Ca3SnSe4 [Cmmm]; PBEsol; static dielectric constant ε0: 19.9
RhKSe2 [R3m, No. 160]; PET-OMAD-S (machine-learned potential); lowest zone-center optical phonon frequency (negative if imaginary): 98.53 cm^-1; mean κ_lat (T = 300 K): 4.896 W m⁻¹ K⁻¹; κL perpendicular to c at 300 K: 6.528 W m⁻¹ K⁻¹; c-axis lattice thermal conductivity at 300 K: 1.630 W m⁻¹ K⁻¹; direction-averaged lattice contribution to the thermal conductivity at 300 K with every element isotopically pure: 4.970 W m⁻¹ K⁻¹
Al3InGd [I4mm, No. 107]; HSE06 (remark: not the ground state); net spin moment: 1.48 μ_B/atom
Ir2LaBaGe6 [Amm2, No. 38]; optPBE-vdW; E_f: -0.63 eV atom⁻¹
GeSi5 [P3m1, No. 156]; r2SCAN; calculated Eg (direct): 1.755 eV
Fe2SiGe [P4/mmm, No. 123]; PET-OMat-S (machine-learned potential); lowest zone-center optical phonon frequency (negative if imaginary): 169.7 cm^-1
CdInPSe [R3m]; PBEsol; calculated Eg (direct): 0.455 eV
TiSi2C3 [I-4m2, No. 119], +0.75% uniaxial strain along [001]; r2SCAN0; calculated Eg (direct): 2.590 eV
Zr4TaAl [Amm2]; PBEsol; compression modulus: 116 GPa
WCa2O5 [C2, No. 5]; PBEsol; static dielectric constant ε0: 10.1
W2VTiN4 [Pmm2, No. 25]; r2SCAN; electron-phonon mass enhancement parameter λ: 0.567; electronic mean free path ℓ at 300 K: 5.689 nm
LiNaS [P4/nmm, No. 129]; GW (G₀W₀@LDA); calculated Eg (direct): 4.868 eV
Pt4AgTi5 [Pmmm]; optB88-vdW (remark: doubtful: it includes the strain energy of another functional's geometry); E_f: -0.73 eV atom⁻¹
Ta3Au2 [I4/mmm]; HSE06; V/N: 17.5 Å3/atom
Sc2RuIn [P4/mmm], at 1.5 GPa; PBEsol; lowest zone-center optical phonon frequency (negative if imaginary): 112.2 cm^-1
NbTe2Br2 [P-1, No. 2]; TASK; calculated Eg (direct): 0.928 eV